We ran r²SCAN+rVV10 on ZrHo3K3Se8 in R-3m and found that its electron effective mass in the ab plane is 0.64 m_e and its electron effective mass along [001] is 1.8 m_e. When NiZr4 in P-1 is calculated with r²SCAN, the L* is 81, the CIELAB a* is 0.00, the CIELAB b* is 3 and the chroma (C*_ab) is 3. We ran r²SCAN on Gd3InO6 in Cmc21 and found that its logarithmic volume derivative of the magnetic moment is 0.02 and its K is 134 GPa. We ran r²SCAN on Ti2CaSrO6 in Pmc21 and found that its 3d orbital population per Ti atom (occupied states) is 2.0, its occupied Ti 3d band center relative to the valence band maximum is -3.11 eV, its 2p orbital population per O atom (occupied states) is 5.1 and its occupied O 2p band center relative to the valence band maximum is -2.07 eV.